formula  case  functional  remark  lattice thermal conductivity at 300 K (perpendicular to c) [W/(m K)]  lattice thermal conductivity at 300 K (along c) [W/(m K)]
4H-SiC  Mo atom occupying a C lattice site, 4H crystal, +2 charged defects at 1E20 cm^-3, Mo relaxes away from the C h-site, interstitial-like with an adjacent vacancy, no scattering by free electrons or holes  PBEsol (partly with r2SCAN force constants) + T-matrix and Boltzmann transport  the same calculation in r2SCAN missed its lab check on dopants that give free carriers; the defect's scattering is probably a little low; from a small supercell, whose images affect the defect strongly  114  108